Calculated properties

(101) surface of α-cristobalite SiO2 with 4.9 Q³ silanols per nm², reaction O-SiHCl2* + O → O-SiCl2* + OH (hydrogen abstraction by a radical; following O-H* + SiHCl3 → O-SiHCl2* + HCl; the grafted Si is bonded to one O of the surface), 1.63 nm² cell / HSE06-D3(BJ)//r2SCAN+rVV10 (remark: not checked against measurements; other bonds change too) / reaction energy (from the separated reactants to the separated products) -0.57 eV
glassy Si4O5N2, reaction Si-N + HBr → Si-Br + H-N of one molecule with one Si-N bond, at one 1.73 Å bond picked as typical, with the attacked Si bonded to 2 O and 2 N, and the leaving N to 3 Si at angles of 107° and 129° to the bond / r2SCAN on r2SCAN+rVV10 geometries (remark: the same calculation in r2SCAN+rVV10 missed its lab check on reaction energies; a learned potential made the glass; the attacked bond doesn't fully break) / reaction energy (from the free gas and the empty glass, negative if favourable) 1.75 eV
the reaction MoO2I2* → MoO2I* + I* on Mo/Si-terminated tetragonal MoSi2(110) / r2SCAN+rVV10//rev-vdW-DF2 (remark: this method puts whole depositions too far uphill) / reaction energy (each species adsorbed separately) 0.12 eV
Ge(111) with a full layer of F, one on each top Ge atom, etch step (*Ge)3GeF + Cl2(g) → (*Ge)2GeClF + *GeCl (Cl2 breaking the Ge-Ge back bond), 1.25 nm² cell / HSE06-D3(BJ)//r2SCAN+rVV10 (remark: not checked against measurements) / reaction energy (from the separated reactants to the product, at the best site found) -0.36 eV
bond-breaking step that turns adsorbed CH3C(C)C(CH)CH3 into adsorbed CH3C(C)C(C)CH3 plus hydrogen adatom on Al/Ru-terminated RuAl(110) / optB88-vdW//rev-vdW-DF2 (remark: not checked against measurements) / reaction energy (each species adsorbed separately) -0.30 eV
the reaction CH3C* → CH3* + C* on Co/Si-terminated CoSi2(110) / rev-vdW-DF2 (remark: not checked against measurements) / reaction energy (each species adsorbed separately) 0.78 eV
elementary step Ti(CH3)Cl* ⟶ TiCl* + CH3* on Al3Ti(110) (Al termination) precovered with 5.7 Al(CH3)/nm², 1.4 nm² cell / r2SCAN+rVV10//rev-vdW-DF2 (remark: this method puts whole depositions too far uphill; the layer rearranges into a lower form than its reference; the layer has a lower arrangement that the search missed; the search may have missed a lower arrangement of the layer) / reaction energy (each species adsorbed separately) -0.04 eV
amorphous SiBCN with 8% H (modelled as Si28B24N54C8H10), reaction Si-C + CH3OH → Si-OCH3 + H-C of one molecule with one Si-C bond, lowest found in a search over such bonds / PBE0-D3(BJ) on r2SCAN+rVV10 geometries (remark: the same calculation in r2SCAN+rVV10 missed its lab check on reaction energies; the glass is a bond-switching model; this glass's gap and easiest reactions may be those of defects; the attacked bond doesn't fully break) / reaction energy (from the free gas and the empty glass, negative if favourable) -3.10 eV
Si0.5Ge0.5(100)-(2×1), with one H on each dimer atom, etch step (*Ge)(*Si)GeH2 + H(g) → (*Si)GeH3 + *Ge• (H• breaking the Ge-Ge back bond; once the site has reacted with 1 H2), at a site with one Ge that starts bonded to H at 1.53, H at 1.54, Si at 2.39 and Ge at 2.43 Å, whose 2.43 Å bond breaks, 1.22 nm² cell / HSE06-D3(BJ)//r2SCAN+rVV10 with a ωB97M-V cluster correction (remark: not checked against measurements; one random arrangement of the alloy) / reaction energy (from the separated reactants to the product) -1.03 eV
the reaction CH3CH2OH* → CH3CH2O* + H* on Rh(111) precovered with 3.0 CH2CHCH2 per nm², 1.01 nm² cell / optB88-vdW//rev-vdW-DF2 (remark: not checked against measurements) / reaction energy (each species adsorbed separately) -0.11 eV
surface reaction CH3NH2* → CH3NH* + H* on aluminum-terminated D023-ZrAl3(110) / r2SCAN+rVV10//rev-vdW-DF2 (remark: not checked against measurements) / reaction energy (each species adsorbed separately) -0.81 eV
scission of surface-bound CHCHC into surface-bound C2H2 and a carbon adatom on the Al termination of NiAl(100) / rev-vdW-DF2 (remark: not checked against measurements) / reaction energy (each species adsorbed separately) -0.84 eV
the reaction C2* → 2 C* on Si/Ti-terminated Ti5Si3(0001) / optB88-vdW//rev-vdW-DF2 (remark: not checked against measurements; the program warned about an electronic state; an adsorbed atom has sunk below the surface) / reaction energy (each species adsorbed separately) -3.68 eV
breakdown of CH3N(C)CH(O)CHN(C)CH3 already adsorbed on cobalt (0001) into CH3N(C)CHCHO* and CH3NC* / RPBE//rev-vdW-DF2 (remark: not checked against measurements) / reaction energy (each species adsorbed separately) -0.90 eV
the reaction Ta(HN(CH3)2)(N(CH3)2)4(NH)* → Ta(N(CH3)2)4(NH)* + HN(CH3)2* on N-terminated ε-TaN(10-11) / optB88-vdW//rev-vdW-DF2 (remark: this method puts whole depositions too far uphill) / reaction energy (each species adsorbed separately) -2.94 eV
reaction AlH(N(CH3)3)* → Al(N(CH3)3)* + H* on Al/Cu-terminated θ-CuAl2(101) / RPBE//rev-vdW-DF2 (remark: this method puts whole depositions too far uphill) / reaction energy (each species adsorbed separately) -0.25 eV
step in which adsorbed Pt(CH2CHCH2)2 and adsorbed H react to give adsorbed Pt(CH2CHCH2) and adsorbed CH3CHCH2 on Pt(111) / r2SCAN+rVV10//rev-vdW-DF2 (remark: this method puts whole depositions too far uphill) / reaction energy (each species adsorbed separately) -0.01 eV
the reaction NH3* → NH2* + H* on Si-terminated TaSi2(10-12) precovered with 7.9 N per nm², 1.53 nm² cell / optB88-vdW//rev-vdW-DF2 (remark: not checked against measurements; the surface itself rearranges; the search may have missed a lower arrangement of the layer; may include a further rebuilding of the surface) / reaction energy (each species adsorbed separately) -1.01 eV
reaction CNH2* → NH2* + C* on Al/Cu-terminated η2-CuAl(001) (axes b < c < a) / optB88-vdW//rev-vdW-DF2 (remark: not checked against measurements) / reaction energy (each species adsorbed separately) -0.98 eV
reaction Ti(C6H6)* → Ti* + C6H6* on Si/Ti-terminated C54-TiSi2(131) (axes a < b < c) / RPBE//rev-vdW-DF2 (remark: this method puts whole depositions too far uphill) / reaction energy (each species adsorbed separately) 1.17 eV
non-crystalline SiC hydrogenated to 42 at.% H (cell formula Si40C44H60), reaction Si-C + H2S → Si-SH + H-C of one molecule with one Si-C bond, at one 1.86 Å bond picked as typical, with the attacked Si bonded to 1 H and 3 C, and the leaving C to 4 Si at angles of 95°, 104° and 109° to the bond / r2SCAN+rVV10 (remark: this method missed its lab check on reaction energies; the glass is a bond-switching model) / reaction energy (from the free gas and the empty glass, negative if favourable) 1.45 eV
HCOOH* → COOH* + H* step on the (0001) facet of Ru precovered with 1.3 DMPD per nm², 1.59 nm² cell, dmpd: 2,4-dimethylpentadienyl / r2SCAN+rVV10//rev-vdW-DF2 (remark: not checked against measurements) / reaction energy (each species adsorbed separately) -0.98 eV
otherwise clean (110)-oriented InAs surface, reaction Al(CH3)2* → AlCH3* + CH3* (decomposition of an adsorbed fragment; the group's CH3 moves to a surface In atom that is bonded to its site, and its Al atom bonds to a surface As atom that is two bonds from its site) at two bonded surface atoms (In-CH3 and As-Al(CH3)2), 1.57 nm² cell / r2SCAN+rVV10 (remark: not checked against measurements; the surface rearranged as it relaxed) / reaction energy 0.49 eV / reaction energy (to the product, at the best site found) 0.14 eV
bare amorphous HfO2, etch step *HfBr + HBr(g) → *HfBr-Br + H (on 1 O) (HBr splitting its H-Br bond; once the site has reacted with 1 HBr), 1.19 nm² cell / HSE06-D3(BJ)//r2SCAN+rVV10 (remark: not checked against measurements; one patch of a glass that a learned potential made; the product is barely a minimum) / reaction energy (from the separated reactants to the product) -0.03 eV